DFT results

- CuAl₂ (#140), unsupported (110) film with a thickness of 3.96 nm, made, 37 atomic layers, symmetric Al termination, as-cut d12 = 1.35 Å to the subsurface Al layer, T = 300 K, I ∥ [001]: RPBE on rescaled r2SCAN geometries (remark: not checked against measurements) ballistic electrical conductance per unit width with a rigid -0.2 eV shift of the Fermi level 42.7 G₀/nm, ballistic electrical conductance per unit width with a rigid -0.1 eV shift of the Fermi level 43.6 G₀/nm, ballistic electrical conductance per unit width with a rigid +0.1 eV shift of the Fermi level 45.2 G₀/nm, ballistic electrical conductance per unit width with a rigid +0.2 eV shift of the Fermi level 44.7 G₀/nm
- reaction SiN(C(CH3)(NCH(CH3)2))(CH(CH3)2)* → iPr-amd* + Si* on Ni-terminated δ-Ni2Si(100) (axes b < a < c), iPr-amd: N,N'-diisopropylacetamidinate: optB88-vdW//rev-vdW-DF2 (remark: the same calculation in rev-vdW-DF2 missed its lab check; the surface itself rearranges) Ea from the adsorbed reactant 0.97 eV
- gas-phase reaction [V(OiPr)4]2 → 2 V(OiPr)4: r2SCAN-D4//PBE0-D3(BJ) (remark: not checked against measurements; a ground state's spin is unsure) enthalpy change of dissociation at 298 K 92.9 kJ/mol
- AsGaIn≡As• centre near the interface of Al₂O₃ on As-terminated In₀.₅Ga₀.₅As(001), 1.3 Å into the In0.5Ga0.5As from interface 1, the upper As-terminated (001) face of In0.5Ga0.5As against Al2O3, total charge 0, reaction: As-H → bare As + H in a nearby bond: RPBE (remark: one path at one site in one model; the bonds that change differ from those named; not checked against measurements) energy change of the reaction (products minus reactants) 0.34 eV
- gas-phase reaction Si(vinyl)Cl3 → SiHCl3 + C2H2: r2SCAN-D4//PBE0-D3(BJ) (remark: not checked against measurements) one-step activation enthalpy at 298 K 365.1 kJ/mol
- Ru-for-Si substitution at the (011) twin boundary of C54-TiSi₂, 0.88 solute atoms per square nanometre, a-axis shortest, c-axis longest: LAK + Landauer transport (remark: the same calculation in r2SCAN missed its lab check on pure metals' clean boundaries; may not be converged) added area-specific resistance vs. the undoped boundary 0.326 fΩ m², AR 1.14 fΩ m², mean probability of electron backscattering at the interface 41.2 %, area-normalized Landauer conductance 0.3619 ×10¹⁵ S/m²
- β-Si₃N₄(0001), surface coverage 6.0 NH₂ nm⁻² and 6.0 NH nm⁻², reaction N-SiCl3* + N2H4 → N-SiCl2(NHNH2)* + HCl (co-reactant's ligand exchange; following N-H* + SiCl4 → N-SiCl3* + HCl; the grafted Si is bonded to one NH of the surface), surface cell area 1.50 nm²: r2SCAN+rVV10 (remark: this method missed its lab check on barriers) activation energy with respect to the adsorbed reactant 0.71 eV, ETS relative to separated reactants 0.02 eV
- Ti₂AlN (#194), vacancy-assisted Co migration, substitutional on the Al site, paired with V_Al: RPBE on r2SCAN geometries magnetic moment of the cobalt atom in the minimum-energy configuration 1.21 Bohr magnetons
- gas-phase reaction Zr(OEt)4 + H2O → Zr(OH)(OEt)3 + EtOH: ωB97M(2)//PBE0-D3(BJ) (remark: not checked against measurements; the saddle lies below the separated products; the reactants first form a complex; the barrier from the reactants' complex may be much higher) one-step activation enthalpy at 298 K relative to the separated reactants -8.7 kJ/mol
- Si(110), with one H on each top Si atom, after adsorbing 3.2 HCl per nm², removal of one surface atom as SiHCl2(g), 1.25 nm² cell: RPBE//r2SCAN+rVV10 (remark: not checked against measurements; a rebuilt layer, which a real surface needn't reach; an upper bound) energy required for removal at the least strongly held site found, any ligands being taken from the surface 1.91 eV
- a-InGaZnO₄ (cooling rate 3 K/ps), Zn atom (bonded to 4 O; 3.88 Å from the defect) at an O vacancy holding one H (charge +1; as H on metal; the missing O was bonded to 1 Ga and 3 Zn; nearest metals Ga at 1.8 Å, Zn at 1.9 Å, Zn at 2.9 Å, Zn at 3.1 Å and Ga at 3.3 Å): LAK on r2SCAN geometries (remark: such values missed their lab check; a learned potential made the glass; includes a lasting rearrangement of the glass) ⁶⁷Zn quadrupole coupling constant (C_Q) 19.8 MHz
- 6-atom molybdenum cluster on the bare (110) surface of rutile TiO₂, non-reacted adsorption configuration: rev-vdW-DF2 (remark: the same calculation in r2SCAN+rVV10 missed its lab check; depends on the slab's thickness) energy of the heaped or upright form less the flat-lying form -1.44 eV
- amorphous indium-gallium oxide (1:2 In:Ga), O atom (bonded to 3 Ga; 1.79 Å from the defect) at an O vacancy holding two H (charge +2; as one H on metal and a hydroxyl; the missing O was bonded to 1 In and 2 Ga; nearest metals Ga at 1.8 Å, In at 2.1 Å, Ga at 2.2 Å, In at 3.3 Å and Ga at 3.6 Å): HSE06 on r2SCAN geometries (remark: such values missed their lab check; a learned potential made the glass; the structure isn't a minimum in HSE06) ¹⁷O quadrupolar coupling constant C_Q -4.47 MHz
- gas-phase reaction AsH2(tBu) + HF → AsH(tBu)F + H2: transition-state theory on ωB97M-V//PBE0-D3(BJ) (remark: not checked against measurements; the barrier from the reactants' complex may be much higher) log10(k′/s⁻¹), with k′ the pseudo-first-order rate constant at 100 Pa co-reactant and 200 °C -18.9, log10(k′/s⁻¹), with k′ the pseudo-first-order rate constant at 100 Pa co-reactant and 300 °C -15.1, log10(k′/s⁻¹), with k′ the pseudo-first-order rate constant at 100 Pa co-reactant and 400 °C -12.4
- rhombohedral YOF (R-3m), B on F's site, with the pure elements as reservoirs: hybrid DFT (HSE06) (remark: not checked against measurements) defect formation energy of the -2 charge state for EF at the valence band edge 21.03 eV, defect formation energy of the -3 charge state for EF at the valence band edge 26.92 eV, defect formation energy of the -4 charge state for EF at the valence band edge 33.33 eV
- amorphous indium-gallium oxide (3:1 In:Ga), O atom (bonded to 2 In and 1 Ga at 1.85 to 2.13 Å), undefected host, quenched structure no. 3: DFT (r2SCAN) (remark: such values missed their lab check; a learned potential made the glass) ¹⁷O quadrupolar coupling constant C_Q 3.79 MHz, quadrupole asymmetry parameter η 0.58
- OH-terminated α-cristobalite SiO₂(101) (single silanols, 4.9 OH/nm²), reaction O-H* + MoO2Cl2 → O-MoO2Cl* + HCl at a full inhibitor layer of (dimethylamino)trimethylsilane (bound by SiMe3(NMe2) + H* → SiC3H9* + C2H7N; 2.5 per nm²), less one molecule per cell,, 1.63 nm² slab cell, gas phase at 10 Pa: transition-state theory on optB88-vdW//r2SCAN+rVV10 (remark: not checked against measurements; with estimated vibrations) log10 of the net turnover frequency in s⁻¹ at 250 °C, neglecting competing reactions -0.8, log10 of the net turnover frequency in s⁻¹ at 400 °C, neglecting competing reactions -0.9, log10 of the net turnover frequency in s⁻¹ at 550 °C, neglecting competing reactions -0.9
- (CH₃)₃CNH₂ on Ir(111): r2SCAN+rVV10//rev-vdW-DF2 (remark: the same calculation in rev-vdW-DF2 missed its lab check) ΔE_ads (negative for stable adsorption) -1.83 eV, E_f [CH₄(g)/NH₃(g)/H₂(g) reference] 1.10 eV
- polar orthorhombic (Pca2_1) Hf₀.₅Zr₀.₅O₂, Ga on 6.25% of cation sites, Sc on 6.25% of cation sites, compensating O vacancies on 3.12% of O sites, σ = 0, Hf₁₄Zr₁₄Ga₂Sc₂O₆₂ SQS (one configuration), homogeneous P reversal through P4_2/nmc: DFT (PBEsol) (remark: the same calculation in r2SCAN+rVV10 missed its lab check; a more distorted form of the stress-free polar phase is lower; includes an atom's hop to another site; real films switch at far lower fields) intrinsic coercive field for forward switching, from the steepest slope of the energy path 13.7 MV/cm, intrinsic coercive field for backward switching, from the steepest slope of the energy path 10.7 MV/cm
- wurtzite GaN, P substituting for N, neutral defects, 1 × 10²⁰ cm⁻³, directionally averaged: HSE06 (partly with r2SCAN force constants) + T-matrix and Boltzmann transport (remark: the same calculation in r2SCAN missed its lab check) lattice contribution to the thermal conductivity at 200 K 257 W/m·K, lattice contribution to the thermal conductivity at 400 K 122 W/m·K, lattice contribution to the thermal conductivity at 600 K 82.1 W/m·K
- Y-doped layered hexagonal GaN (16.7% of cation sites, layers held flat), in-plane lattice fixed to that of wurtzite (0001) at +1% biaxial strain, one Ga₄₀Y₈N₄₈ special quasirandom structure: DFT (LDA) (remark: not checked against measurements) relative energy with respect to the wurtzite film 395.6 meV per formula unit
- surface reaction SiH₃SiH(a) → SiH₃(a) + SiH(a) over Si-terminated IrSi(011) (axes b < a < c): r2SCAN+rVV10//rev-vdW-DF2 (remark: not checked against measurements) reaction energy with each species adsorbed separately -1.10 eV
- rock salt Al0.83Sc0.17N with La on 8.33% of the cation sites, stress-free, one quasi-random Al36Sc8La4N48 cell: DFT (LDA) (remark: not checked against measurements) unit-cell edge length a 4.244 angstrom
- tetragonal P4mm PbTiO₃(001) ferroelectric capacitor with Pt(001) electrodes under short-circuit boundary conditions, 17 cation planes thick, ending in PbO, fcc Pt strained to fit the film, abrupt single-domain model, with Sr in place of all the outermost cations at its top interface, polarized away from the top interface, planes counted from the interface that the polarization points away from: r2SCAN+rVV10 (remark: not checked against measurements) layer-resolved density of states at EF for cation layer 1 0.024 per eV per cation, layer-resolved density of states at EF for cation layer 2 0.0062 per eV per cation, layer-resolved density of states at EF for cation layer 3 0.00043 per eV per cation, layer-resolved density of states at EF for cation layer 4 0.00030 per eV per cation, layer-resolved density of states at EF for cation layer 5 1.8e-05 per eV per cation, layer-resolved density of states at EF for cation layer 6 1.6e-05 per eV per cation
- substitutional N on the O site in amorphous In-Ga-O (In:Ga = 2:1), on a host O site, original nearest neighbours Ga (1.92 Å), Ga (1.93 Å), In (2.12 Å) and In (2.17 Å): DD-PBE0 (remark: a learned potential made the glass; not checked against measurements, and a related check on crystals missed; a single hole may be bound too weakly; one site in one model) effective correlation energy U -0.58 eV
- bulk ScF3 (Pm-3m), etch reaction ScF3(s) + H(Me2amd)(g) → ScF2(Me2amd)(g) + HF(g) (Me2amd = N,N'-dimethylacetamidinate): r2SCAN+rVV10 overall reaction energy per atom removed 3.66 eV
- GaAs (F-43m) with Se on 6.25% of the As sites (1.4×10²¹ cm⁻³), periodic array of neutral dopants, at the undoped r2SCAN lattice, no spin-orbit coupling: HSE06 on r2SCAN geometries (remark: not checked against measurements) εF − εc for rigid undoped-host bands at matched electron concentration 0.851 eV, N(EF) of the undoped host with rigid bands filled to the same electron concentration 7.5e+21 per eV per cm³
- Al(iPrAMD)Cl₂ adsorbate on (110)-oriented CoAl with a mixed Al–Co outermost layer, iPr-amd: N,N'-diisopropylacetamidinate: r2SCAN+rVV10//rev-vdW-DF2 (remark: the same calculation in rev-vdW-DF2 missed its lab check on binding energies; the program warned about an electronic state; the slab's lower magnetic state isn't used) ΔG_ads (harmonic approximation, 200 °C, 10 Pa) -0.35 eV, ΔG_ads (harmonic approximation, 300 °C, 10 Pa) -0.02 eV, ΔG_ads (harmonic approximation, 400 °C, 10 Pa) 0.32 eV
- TiB2 (P6/mmm), Ni migration by the interstitial mechanism: optB86b-vdW on r2SCAN geometries (remark: not checked against measurements; may not be converged with the cell's size) highest saddle-point energy along the Ni diffusion path relative to bulk Ni 7.22 eV
- reaction Rh(CH₃)(CO)₂* + H* → Rh(CO)₂* + CH₄* on the Rh(211) surface: optB88-vdW//rev-vdW-DF2 (remark: the same calculation in rev-vdW-DF2 missed its lab check) reaction barrier referenced to the separately adsorbed reactants 0.69 eV
- SiO2 on Si(001) (model 2), O vacancy with added 2 F (charge 0; 0.4 Å into the amorphous SiO2 from the interface; nearest its centre are F at 1.0 Å, F at 1.4 Å and Si at 2.1 Å) in a stack: PBEsol on HSE06 geometries (remark: atoms' shifts narrowly missed their lab check; one small model of the interface) change in initial-state Si 2p binding energy caused by the defect at one atom 3.6 Å from its centre 0.00 eV, change in initial-state O 1s binding energy caused by the defect at one atom 3.6 Å from its centre -0.03 eV, initial-state O 1s core-level shift (CLS) in binding energy due to the defect for a single atom at 3.8 Å from its centre (lower in value of 2 inequivalent sites there) -0.06 eV, defect-induced O 1s core-level binding energy shift (initial-state approximation, single atom at 3.8 Å from the defect centre, higher-valued of 2 groups there) 0.05 eV, initial-state Si 2p core-level shift (CLS) in binding energy due to the defect for a single atom at 3.8 Å from its centre (lower in value of 2 inequivalent sites there) 0.00 eV, defect-induced Si 2p core-level binding energy shift (initial-state approximation, single atom at 3.8 Å from the defect centre, higher-valued of 2 groups there) 0.06 eV
- TiAl (#123), B diffusing interstitially, ∥ [001] (fastest axis), P_B₂H₆ = P_H₂ = 1 bar, dilute behavior assumed, formation of compound phases excluded: PBEsol + harmonic transition-state theory on rescaled r2SCAN geometries and vibrations (remark: not checked against measurements; run without spin, though r2SCAN would give the crystal moments; beyond the dilute limit, so only a formal value) common logarithm of the permeability coefficient in atoms per metre per second at 100 °C 0.4, common logarithm of the permeability coefficient in atoms per metre per second at 400 °C 12.8, common logarithm of the permeability coefficient in atoms per metre per second at 800 °C 18.7